DFT results

According to LAK on r²SCAN geometries, an O atom (bonded to 2 In, 1 Ga and 1 Zn; 3.65 Å from the defect) at an O vacancy holding two H (charge +2; as one H on metal and a hydroxyl; the missing O was bonded to 1 In, 1 Ga and 2 Zn; nearest metals Ga at 1.8 Å, In at 2.1 Å, Zn at 2.4 Å, Zn at 2.5 Å and In at 3.5 Å) in amorphous InGaZnO4 (cooled at 270 K/ps) (remark: such values missed their lab check; a learned potential made the glass) has a ¹⁷O QCC (C_Q) of 0.73 MHz.